First-principles data

Task: estimate the LDA result for CrCoGe (space group P-62m).
Answer: net spin moment 0.73 μ_B/atom

Q: What does PBEsol give for HfTi$_2$CrC$_4$ (space group C2/m)?
A: The net spin moment is 0.14 μ_B/atom.

Q: What does PBEsol give for Ru$_5$CoNi (space group R3m)?
A: The net spin moment is 0.30 μ_B/atom.

Q: What does vdW-DF2 give for IrIn$_2$BiO$_8$ (space group Cmmm) (-0.8% isotropic strain within the (001) plane)?
A: The net spin moment is 0.13 μ_B/atom.

Task: estimate the TM result for rutile MoO2 (space group P42/mnm) (+0.75% biaxial strain in the (110) plane).
Answer: net spin moment 0.67 μ_B/atom

Q: What does PBEsol give for gadolinium vanadate (space group I4$_1$/amd) ([110] axis strained uniaxially by +0.5%)?
A: The net spin moment is 1.17 μ_B/atom.

Experimentally, MnNiF6 (R-3) has a saturation moment per atom of 0.569 μB (LiSbF6 type, 4.2 K, magnetization vs 1/H).
Q: What does vdW-DF2 give for MnNiF$_6$ (space group R-3)?
A: The net spin moment is 0.62 μ_B/atom.

Task: estimate the MS1 result for CrCo6Sn (space group P4/mmm).
Answer: net spin moment 1.57 μ_B/atom

Task: estimate the HSE06 result for HfReS$_2$Se$_2$ (space group P-3m1).
Answer: net spin moment 0.50 μ_B/atom

Task: estimate the PBEsol result for PdFe$_4$ (space group C2/m) (remark: doubtful: it relaxed to a cell whose proportions differ from the given one's by over 8%).
Answer: net spin moment 2.17 μ_B/atom

Task: estimate the r²SCAN result for Al$_2$Co$_7$Ni (space group P3m1) (pressure: 20 GPa).
Answer: net spin moment 1.12 μ_B/atom

Task: estimate the LDA result for BaCu$_3$O$_4$ (space group Cmmm) ([001] axis strained uniaxially by +1.5%) (remark: doubtful).
Answer: net spin moment 0.00 μ_B/atom

Task: estimate the SCAN+rVV10 result for MnFePtNi$_5$ (space group Amm2).
Answer: net spin moment 1.36 μ_B/atom

Q: What does PBEsol give for Ti2CoAl3 (space group P63/mmc)?
A: The net spin moment is 0.28 μ_B/atom.

Task: estimate the vdW-DF2 result for Fe$_3$PO$_7$ (space group R3m) (cell parameters taken from Ni$_3$PO$_7$).
Answer: net spin moment 0.41 μ_B/atom

Q: What does HSE06 give for Cu2GaFeO4 (space group P-6m2) (+1.5% shear strain between [1-100] and [0001])?
A: The net spin moment is 0.62 μ_B/atom.

Task: estimate the PBEsol+SOC result for RuIr2Ge (space group Fm-3m).
Answer: net spin moment 0.31 μ_B/atom

Task: estimate the HSE06 result for BaSrCaFeSe$_6$ (space group P4$_2$/mmc).
Answer: net spin moment 0.21 μ_B/atom

Task: estimate the HLE17 result for K$_2$PuCl$_6$ (space group P-3m1).
Answer: net spin moment 0.44 μ_B/atom

Q: What does rSCAN give for MnCoFe$_2$ (space group P4/mmm) ([001] axis strained uniaxially by +1.5%)?
A: The net spin moment is 1.97 μ_B/atom.

Q: What does PBEsol+SOC give for Ti2CoCu (space group P4/mmm) (on the lattice of Ti2CoAu)?
A: The net spin moment is 0.16 μ_B/atom.

Q: What does rVV10 give for FeCo$_4$Pt (space group P6/mmm)?
A: The net spin moment is 1.64 μ_B/atom.

Task: estimate the SCAN result for LaIrSbO$_6$ (space group P312).
Answer: net spin moment 0.11 μ_B/atom

Q: What does EV93 give for FeRh$_3$Al$_2$ (space group P4/mmm)?
A: The net spin moment is 0.70 μ_B/atom.

Q: What does HSEsol give for CrRuIrGa (space group R3m)?
A: The net spin moment is 0.00 μ_B/atom.

Q: What does r²SCAN give for SrNi$_4$O$_8$ (space group R-3m)?
A: The net spin moment is 0.15 μ_B/atom.

Q: What does PBEsol give for V$_3$Nb$_3$Ge$_2$Si (space group P-62m) (spins antiparallel between neighbouring (0001) planes)?
A: The net spin moment is 0.00 μ_B/atom.

Task: estimate the HSE06 result for La$_2$VNiO$_6$ (space group R-3) (+0.5% isotropic strain within the (0001) plane) (remark: not the ground state).
Answer: net spin moment 0.30 μ_B/atom

Q: What does r²SCAN give for RuRh$_4$Ni$_5$ (space group P3m1) (biaxially strained by +2.25% in the (0001) plane, cell otherwise fixed)?
A: The net spin moment is 0.60 μ_B/atom.

Q: What does r²SCAN give for Ti5Cu6Al (space group Immm) (+0.8% biaxial strain in the (010) plane)?
A: The net spin moment is 0.38 μ_B/atom.

Q: What does r²SCAN give for PtNi7 (space group P-6m2)?
A: The net spin moment is 0.70 μ_B/atom.

Task: estimate the HSE06 result for VNbO$_4$ (space group Cmm2) (up-up-down spin configuration).
Answer: net spin moment 0.11 μ_B/atom